DFT results

Compound & Case & Theory & Remark & Result \\
\hline
amorphous Si3N4 with 4.3 NH2 and 4.3 NH per nm² & etch step (*N)Si(OH)3 + H2O(g) → *NH + Si(OH)4(g) (H2O breaking the last Si-N back bond, with a neighbouring group of the surface as the proton's relay; once the site has reacted with 2 H2O), at the Si that starts bonded to O at 1.63, O at 1.64, O at 1.64 and N at 1.71 Å, whose 1.71 Å bond breaks, 1.16 nm² cell & RPBE//r2SCAN+rVV10 & r2SCAN+rVV10 missed its lab check on barriers; a lower path may exist; its edge-sharing tetrahedra may be unusually reactive; one patch of a glass that a learned potential made; one site of one small amorphous model; the surface is metastable, as it has a lower form & forward barrier from the adsorbed state 3.87 eV; TS energy relative to isolated reactants 3.73 eV; ΔE‡_rev (adsorbed products → TS) 3.95 eV \\
Ge(100)-(2×1):H, one H per surface dimer atom & reaction Ge-H* + InMe3 → Ge-Me* + InHMe2 (ligand's swap with surface hydrogen), surface cell area 1.28 nm² & rev-vdW-DF2//r2SCAN+rVV10 & not checked against measurements & E$_{a}$ (relative to the adsorbed state) 1.12 eV; E$_{TS}$ relative to separated reactants 0.64 eV; ΔE‡_rev (adsorbed products) 1.09 eV; maximum uphill energy along the full pathway through desorption, from any state to any later one 1.12 eV \\
a-SiO$_{2}$ (4.1 OH/nm²) & etch step (*O)3SiF + HCl(g) + H2O(g) → (*O)2SiClF + *OH + H2O(g) (HCl breaking the Si-O back bond, with H2O as the proton's relay), site: Si, initial bonds: F 1.58 Å, O 1.60 Å, O 1.61 Å, O 1.63 Å, bond broken: 1.63 Å, cell area: 1.45 nm² & RPBE//r2SCAN+rVV10 & r2SCAN+rVV10 missed its lab check on barriers; a lower path may exist; one patch of a glass that a learned potential made; one site of one small amorphous model; the reference surface relaxed to a lower form; the surface is metastable, as it has a lower form & forward barrier from the adsorbed state 1.21 eV; TS energy relative to isolated reactants 1.07 eV \\
GaAs (110) surface, otherwise clean & reaction Ga(C2H5)2* → GaC2H5* + H* + C2H4(g) (β-hydride elimination; the group's β H atom goes to a surface Ga atom that is three or more bonds from its site) at two bonded surface atoms (Ga-H and As-Ga(C2H5)2), surface cell area 1.35 nm² & ωB97M-V//r2SCAN+rVV10 & not checked against measurements & forward reaction barrier, E$_{a}$,fwd 1.60 eV; ΔE‡_rev (adsorbed products) 0.73 eV; maximum uphill energy along the full pathway through desorption, from any state to any later one 1.60 eV \\
chlorinated α-Al2O3(0001), with 5.1 terminal Cl and 5.1 bridging OH per nm² & etch step *AlCl + HCl(g) → *AlCl-Cl + H (on 1 O) (HCl splitting its H-Cl bond), 1.37 nm² cell & HSE06-D3(BJ)//r2SCAN+rVV10 & not checked against measurements; a lower path may exist & forward barrier from the adsorbed state 0.75 eV; TS energy relative to isolated reactants 0.55 eV; E$_{a}$ (reverse) 0.59 eV; effective barrier (largest energy rise from an earlier to a later state along the pathway) 0.75 eV \\
hydroxylated monoclinic HfO$_{2}$($\bar{1}$11), with 2.3 terminal OH and 2.3 bridging OH per nm² & reaction O-H* + TiF4 → O-TiF3* + HF (first ligand exchange), 1.31 nm² surface cell & rev-vdW-DF2//r2SCAN+rVV10 & r2SCAN+rVV10 missed its lab check on barriers & forward barrier from the adsorbed state 0.90 eV; TS energy relative to isolated reactants -1.52 eV; ΔE‡_rev (adsorbed products → TS) 0.55 eV; maximum rise in energy from any state to a later one on the full reaction and desorption profile 0.93 eV \\
otherwise clean Si(001)-2×1 with its in-plane lattice constant strained by −1.5% & reaction SiH2Cl* → SiHCl* + H* (decomposition of an adsorbed fragment; the group's H moves to a surface Si atom that is three or more bonds from its site, and its Si atom bonds to a surface Si atom that is two bonds from its site) at the two atoms of one dimer (Si-SiH2Cl and Si-Cl), surface cell area 2.29 nm² & HSE06-D3(BJ)//r2SCAN+rVV10 & r2SCAN+rVV10 missed its lab check on barriers; a bare dimer is flat rather than buckled in some state; a spin crossing wasn't calculated; the reference surface relaxed to a lower form & forward reaction barrier, E$_{a}$,fwd 1.08 eV; energy barrier of the reverse step 1.49 eV \\
bare Ni(100) & etch step CH3F(g) → CH3 (on 2 Ni) + F (on 2 Ni) (CH3F breaking its C-F bond), 0.96 nm² cell & rev-vdW-DF2//r2SCAN+rVV10 & not checked against measurements; a lower path may exist & activation energy E$_{a}$, referenced to the adsorbed state 1.03 eV; transition state energy with respect to the separated reactants 0.83 eV; E$_{b}$,rev 2.08 eV; overall activation energy, taken as the largest climb from any state to a later one 1.03 eV \\
otherwise H-covered cubic SiC(001)-2×1 (3C polytype) & reaction NH2* → NH* + H* (decomposition of an adsorbed fragment; the group's H moves to a surface Si atom that is bonded to its site) at the two atoms of one dimer (Si-NH2 and bare Si), surface cell area 1.52 nm² & r2SCAN+rVV10 & this method missed its lab check on barriers; the reference surface relaxed to a lower form & forward reaction barrier, E$_{a}$,fwd 2.47 eV \\
NH$_{2}$/NH$_{3}$-terminated GaN(0001) (3:1 ratio, one ligand on every top Ga) & etch step *Ga + *NH2 + HF(g) + NH3(g) → *Ga-F + NH3(g) + NH3(g) (HF turning NH2 into NH3, with NH3 as the proton's relay), surface unit cell of 1.05 nm² & r2SCAN+rVV10 & not checked against measurements; the polar slab has an unscreened field & activation barrier from an intermediate 1.26 eV; transition state energy with respect to the separated reactants -0.13 eV; activation energy of the reverse reaction, measured from an intermediate 0.76 eV \\